Computed values

F diffusion along the coincidence-site-lattice interface between Ir(111) and O-terminated α-quartz SiO2(0001), matched at 13:4 surface cells, rotated by 13.9°, SiO2 strained by -0.4% and -0.4%; RPBE (remark: the same calculation in r2SCAN missed its lab check; an idealized interface); migration barrier of the F_Ir–V_Ir complex in the [-101] direction: 3.13 eV; migration barrier of the F_Ir–V_Ir complex in the [1-21] direction: 3.13 eV